Simulation summary

Q: What does PBEsol give for Zr3Rh2AuAl3 (space group P-62m, No. 189)?
A: The second-order elastic constant C33 is 170.7 GPa, the second-order elastic constant C44 is 85.38 GPa, the Poisson's ratio νH in the Hill approximation is 0.326, the longitudinal acoustic velocity (polycrystalline average) is 5.412 km/s, the aggregate shear-wave velocity VS is 2.752 km/s and the Debye temperature from elastic constants is 354.8 K.

Q: What does MACE-MPA-0 (machine-learned potential) give for a neutral O interstitial in Zr5Cu3 (space group P4/mmm, No. 123) (32-atom cell, Zr-rich) (remark: doubtful: a label or description may not fit the structure that was computed)?
A: The defect formation enthalpy ΔHf is -4.42 eV.

Q: What does r2SCAN give for MgCoPd6 (space group P4/mmm, No. 123)?
A: The electronic density of states near the Fermi level (within about 0.4 eV) is 0.854 states/eV per atom, the DOS spin polarization near EF is -27.13 % and the maximum spin magnetic moment on a single atom is 2.235 μ_B.

Q: What does BLYP give for Mg-site Li in ScGaMgO4 (space group R3m, No. 160) (1 in 4)?
A: The net spin magnetic moment per cell is 0.974 μ_B and the maximum spin magnetic moment on a single atom is 0.217 μ_B.

Task: estimate the r2SCAN+D3(BJ) result for Ca2SCl2 (space group R-3m, No. 166).
Answer: V/N 25.5 Å³/atom

Task: estimate the HISS result for Hf2PdAg3 (space group P4mm).
Answer: electronic density of states near the Fermi level (within about 0.4 eV) 0.280 states/eV per atom

Q: What does PET-OMat-S (machine-learned potential) give for a neutral Ti vacancy in TiMoMn4 (space group F-43m) (24-atom cell, from the pure elements)?
A: The defect formation enthalpy ΔHf is 3.52 eV.

Q: What does PBEsol give for Y substituting for Zr (6-fold site) in Zr3AlC2 MAX phase (space group P63/mmc) (1 in 18)?
A: The energy of substitution is 1.60 eV.

Task: estimate the PBEsol result for the (001) surface plane of NaCdSbS3 (space group C2/c, No. 15) (16.5 Å film).
Answer: ionization energy 4.70 eV

Task: estimate the HSEsol result for the (010) surface plane of In2Ga2As3Sb (space group Cm, No. 8) (4.2 Å film).
Answer: calculated bandgap 2.10 eV

Q: What does PBEsol give for O-site P (site 1 of 2) in Na5PuO6 (space group C2/m, No. 12) (1 in 18)?
A: The net spin magnetic moment per cell is 4 μ_B and the maximum spin magnetic moment on a single atom is 1.172 μ_B.

Task: estimate the HISS result for a neutral Ba-site vacancy in Ba2Au3Sn4Ge (space group P-4m2, No. 115) (30-atom cell).
Answer: electronic density of states near the Fermi level (within about 0.4 eV) 0.352 states/eV per atom

Q: What does r2SCAN give for Cu2MnGeS4 (space group I-42m, No. 121)?
A: The length of lattice vector a is 5.390 Å and the c lattice constant is 10.46 Å.

Q: What does PET-OMAD-S (machine-learned potential) give for Y4SnSiS2 (space group I-4m2, No. 119)?
A: The V/N is 23.6 Å³/atom.

Q: What does HSE06 give for the (11-20) surface plane of RuIrNi2Al4 (space group R-3m, No. 166) (10.4 Å film)?
A: The calculated bandgap is 0.00 eV.

Q: What does HSE06 give for Ag-site Cd in Pd2Au5Ag (space group Pbam, No. 55) (1 in 4)?
A: The energy of substitution is -0.90 eV.